Simulation summary

With hybrid DFT (HSE06), we obtain for orthorhombic MgZn2Te3 in Cmc2_1, orthorhombic a mean atomic volume of 30.6 Å3/atom.

Calculations on Hf2TaTiO8 in C222 with DFT (r2SCAN) yield a mean atomic volume of 13.3 Å3/atom.

Calculations on In3Ga3P2As4 in Pm with DFT-PBEsol yield a mean atomic volume of 24.4 Å3/atom.

Calculations on tetragonal Cd4O2SeS in I-4, tetragonal with r2SCANh yield a mean atomic volume of 21.0 Å3/atom.